Simulation summary

rev-vdW-DF2 predicts that Cu_5 on Cl-terminated Si(100)-(2×1), one Cl per dimer atom (lowest form found, unreacted with the surface) (remark: the same calculation in r2SCAN+rVV10 missed its lab check; an atom lies within the surface; includes the cost of raising sunken adatoms to the surface; rests on an intact structure that is metastable against reacting with the surface) has an average adatom–adatom binding energy per atom of the cluster, isolated-adatom reference (positive = attractive) of 0.59 eV and an E<sub>detach</sub> (one atom to an isolated adatom) of 0.78 eV.